Calculated properties

1. amorphous In-Ga-Zn oxide (In:Ga:Zn = 2:1:3), O atom (bonded to 1 In, 1 Ga and 1 Zn; 2.69 Å from the defect) at interstitial H (charge +1; as a hydroxyl; nearest metals Zn at 2.3 Å, Zn at 2.5 Å, Zn at 2.5 Å, Zn at 2.6 Å and Ga at 2.8 Å): LAK on r2SCAN geometries (remark: such values missed their lab check; a learned potential made the glass) ¹⁷O quadrupole coupling C_Q (eQV_zz/h) 3.62 MHz
2. hydroxylated (101) surface of α-cristobalite SiO2, 4.9 OH nm⁻², all single silanols, reaction O-SbCl2* + H2O → O-SbCl(OH)* + HCl (co-reactant's ligand exchange; following O-H* + SbCl3 → O-SbCl2* + HCl; the grafted Sb is bonded to one O of the surface), surface supercell of 1.63 nm²: r2SCAN+rVV10 (remark: the saddle covers only part of the step) zero-point energy correction to the activation energy from the adsorbed state -0.03 eV, zero-point correction to ETS, with the separated reactants as the zero of energy 0.09 eV
3. the aqueous cleavage of the Ge-Ge bond of Ge(GeH3)(OH)2-GeH3 (a cluster model of germanium) by OH⁻, no further explicit waters, etchant at 1 mol/L, associative path: ωB97M-V/SMD//B3LYP-D4 (remark: this method missed its lab check; the change with temperature is unreliable; with so few waters the barrier may be far off; ωB97M-V's barriers for Ge and SiGe are far above those from measured etch rates) largest free energy barrier at 80 °C measured from the reactants or any preceding minimum 50.1 kJ mol⁻¹, per-bond log10 TST rate (rate in s⁻¹) for 1 M etchant at T = 80 °C 5.5
4. prereaction complex for gas-phase formation of Ta(CH3O)4(HCOO) and CH3OH from Ta(CH3O)5 and HCOOH by protonolysis, total electron spin 0: PW6B95-D3(BJ)//ωB97X-D3(BJ) (remark: not checked against measurements) enthalpy at 298 K with respect to the infinitely separated reactants -34.5 kJ mol⁻¹
5. diamond cubic Si (Fd-3m), Pt on Si's site next to S on Si's site, charge -2, C1 symmetry, local vibrational mode: the highest of 2, an asymmetric Si-S-Si stretch: r2SCAN meta-GGA harmonic isotope shift for ³²S → ³⁴S at the S atom of the defect -8.7 cm-1
6. Al3Sc (#221), freestanding (111) thin film (t = 0.47 nm), conduction along [1-21] at 300 K, 2 atomic planes thick: r2SCAN meta-GGA (remark: not checked against measurements) bulk-normalized conductivity (CRTA, same τ as bulk) 0.671
7. N2H4-based thermal ALD of iridium on Ir(100) from the acetylacetonate precursor Ir(C2H4)2(acac), doses: 10 Pa for 2 s then 100 Pa for 10 s, with 5 s purges, acac: acetylacetonate: a mean-field microkinetic model on optB88-vdW//rev-vdW-DF2 (worse than guessing on published processes) (remark: this model missed its lab check; the precursor already loosens a ligand as it lands; the model has no sink for the precursor's carbon, so any that stays limits growth; saturation is unsure, as dense layers rebuild the surface; self-limited growth) net GPC (Ir, 400 °C) 1.6 atoms/nm²
8. diamond (C), interstitial H adjacent to a Mg substitutional, charge -1, Cs symmetry, local vibrational mode: the highest of 4, mainly a stretch of C-H: r2SCAN meta-GGA (remark: may depend on the cell's size and k-points; rough, as the stretch pulls hard on its neighbours) harmonic frequency shift on replacing the defect's hydrogen with deuterium -1064.9 cm-1, ν(H)/ν(D) (harmonic, H → D at the defect) 1.376, isotopic shift Δω in the harmonic approximation (¹³C relative to ¹²C at a site 1.03 Å from the H of the defect) -7.6 cm-1
9. amorphous gallium-zinc oxide (1:2 Ga:Zn), O atom (bonded to 1 Ga and 2 Zn; 3.07 Å from the defect) at interstitial H (charge -1; as a hydroxyl; nearest metals Zn at 2.2 Å, Zn at 2.4 Å, Zn at 2.4 Å, Zn at 2.4 Å and Zn at 2.7 Å): LAK on r2SCAN geometries (remark: such values missed their lab check; a learned potential made the glass; metals trap two of the electrons, and in HSE06 such forms are almost never as stable as charge +1; includes a lasting rearrangement of the glass) ¹⁷O quadrupole coupling C_Q (eQV_zz/h) 4.02 MHz
10. β-Ga2O3, F-for-O substitution adjacent to a Be-for-Ga substitution, charge +1, spin 1/2, on the Ga site with 4 O at a mean 1.84 Å and the O site with 3 Ga at a mean 1.91 Å, about C1 symmetry, nucleus: Ga with 4 O at 1.82 to 1.87 Å, 3.38 Å from the atom with the most spin: HSE06 hybrid DFT (remark: the isotropic part lacks core polarization) isotropic hyperfine parameter a(⁶⁹Ga) -24.3 MHz, dipolar hyperfine coupling T(⁶⁹Ga) (A∥ = A_iso + 2T) 0.43 MHz
11. alpha-Al2O3 (#167), La-for-Al substitution adjacent to a C-for-O substitution, charge +1, spin 1/2, about C1 symmetry, nucleus: Al with 4 O at 1.75 to 2.14 Å and 1 C at 1.94 Å, 1.94 Å from the atom with the most spin: PBEsol on HSE06 geometries (remark: this charge is never the stable one; the isotropic part lacks core polarization) ²⁷Al isotropic hyperfine coupling constant 81.3 MHz, ²⁷Al dipolar hyperfine coupling b (A∥ = a_iso + 2b) 7.34 MHz
12. Ni2Al3 (#164), N interstitial migration, highest saddle point along the three-dimensional migration path, N adjacent to 2 Ni and 4 Al: r2SCAN meta-GGA lower vibrational energy ħω of N perpendicular to the migration path (host atoms fixed) 48 meV, vibrational quantum of N for the higher of two modes orthogonal to the reaction coordinate (rigid host) 97 meV
13. outward diffusion of B at the Al-terminated γ-TiAl(110) surface, indices of the four-atom cell, 1.5 B atoms/nm², from its most stable site up to 2.15 Å deep to that on the surface: RPBE on rescaled rev-vdW-DF2 geometries (remark: not checked against measurements) effective barrier for the overall process, ZPE not included 1.74 eV
14. 4H-SiC (#186), missing C atom adjacent to an Al-for-Si substitution, 4H polytype, charge -2, Cs symmetry, local vibrational mode: the highest of 3, mostly of atoms other than the defect's Al, in a phonon gap: r2SCAN meta-GGA (remark: its lab check passed, but had no case like this) harmonic wavenumber 696 cm-1
15. O2 adsorbed on the TiSi2 (131) facet terminated by silicon and titanium (C54 structure, a axis shortest, c axis longest): optB88-vdW//rev-vdW-DF2 (remark: the same calculation in rev-vdW-DF2 missed its lab check on binding energies; some starts fell apart, so it may be short-lived) adsorption free energy in the harmonic approximation at 200 °C and 10 Pa -2.06 eV, adsorption free energy in the harmonic approximation at 300 °C and 10 Pa -1.82 eV, adsorption free energy in the harmonic approximation at 400 °C and 10 Pa -1.57 eV
16. N2H4 adsorbed on Rh(211) precovered with 1.7 acac per nm², 1.78 nm² cell, acac: acetylacetonate: r2SCAN+rVV10//rev-vdW-DF2 (remark: the same calculation in rev-vdW-DF2 missed its lab check on clean surfaces; the slab's lower magnetic state isn't used; the clean surface's cell may differ in width) change in adsorption energy relative to the clean surface (positive = weaker binding) -0.09 eV
17. uncovered (110) surface of GeO2 with the rutile structure, ordered monolayer of the alcohol C12H26O (R-OH → RO* + H*, R = dodecyl, H* on a surface anion), 3.74 molecules/nm², 2 per cell: optB88-vdW on rev-vdW-DF2 geometries (remark: this kind of calculation missed its lab check; sensitive to the slab's thickness; such changes were mostly too negative; protons moved, so the layer isn't quite the equation's product) ΔΦ (vacuum level shift, no band bending) -2.29 eV
18. freestanding ZrO2 membrane with (100) faces and 6 cation layers, derived from the antipolar orthorhombic Pbca polymorph, hkl in the 10.1 × 5.3 × 5.1 Å cell setting, 2 HCl/27 Å² adsorbed on each face: one-shot HSE06 on r2SCAN+rVV10 orbitals and geometries (remark: not checked against measurements; the bare film is only metastable) adsorption energy per HCl relative to the bare film (negative if favorable) -1.609 eV
19. baddeleyite-type HfO2, Sn-for-Hf substitution adjacent to a C-for-O substitution, 3-fold Hf-coordinated O site, mean distance 2.08 Å, total magnetic moment 0 μB for q = +2 and 1 μB for q = +1, metastable configuration for q = +1: DD-r2SCAN (remark: it has rearranged away from the named sites; one charge is never the lowest (negative U)) mass-weighted lattice relaxation ΔQ between the +2 and +1 charge states 4.25 amu^½ Å, largest single-atom relaxation between charge states +2 and +1 0.40 Å
20. the gas-phase ligand exchange TaHI4 + BH3 → TaH2I3 + BH2I: CCSD(T)//ωB97X-D3(BJ) (remark: not checked against measurements) ΔH of reaction at 298 K 63.1 kJ mol⁻¹
21. N(CH3)2 ligand loss, Mo((CH3)3CN)2(N(CH3)2)2(ads) → Mo((CH3)3CN)2(N(CH3)2)(ads) + N(CH3)2(ads), on Mo(321) with 5.4 Al atoms/nm² preadsorbed, A = 1.67 nm²: rev-vdW-DF2 (remark: this method missed its lab check on clean surfaces' barriers) ETS − EIS, with the adsorbed reactant as initial state 0.11 eV, ETS relative to the gas-phase reactant -2.86 eV, coverage-induced shift of the transition-state energy from its clean-surface value, both relative to the gas phase 1.57 eV
22. clean GaSb (110), reaction P (adatom) + Sb (top layer) → P (top layer) + Sb (adatom) (incorporation of an adatom), surface supercell of 1.58 nm²: HSE06-D3(BJ)//r2SCAN+rVV10 (remark: not checked against measurements; includes a rearrangement of the surface) incorporation energy (negative if favorable) -0.42 eV
23. substitutional Pd at a site 0.3 Å below the Ru(10-11) surface: rev-vdW-DF2 height of the palladium atom over the uppermost atoms of the pristine surface -0.15 Å, Pd displacement from the ideal lattice site 0.15 Å, nearest Pd–Ru separation 2.66 Å, Bader effective charge of Pd -0.28 e, largest host-lattice atomic displacement u_max 0.05 Å
24. Al (#225), Cu randomly substituted for Al, c = 25.0/100 per lattice site: DFT (PBEsol) typical nearest-neighbor distance d(Cu–Cu) 2.73 Å, typical nearest-neighbor distance from Cu to Al 2.61 Å, typical nearest-neighbor distance d(Al–Al) 2.70 Å